r2SCAN meta-GGA gives MoCoN2 in P6_3/mmc, #194 a modulus of elasticity in shear of 145 GPa and a Young's modulus of 370 GPa.
HSE06+D3 gives Cd5(SH)2S3Br2 in P21/m a magnetic moment of 0.0 μB/atom.
HSE06 hybrid DFT gives Th6Pr4H6Se15 in P6_3/m, #176 (remark: 4f levels left out) a theoretical Eg (direct) of 1.88 eV.
r2SCAN meta-GGA gives InSrGe4N7 in P6_3mc, #186 a ΔHf of -0.3 eV per atom.